DFT results

r2SCAN gives HfNiGe (space group F-43m) (+2% biaxial strain in the (001) plane) a volume of 16.9 Å^3/atom.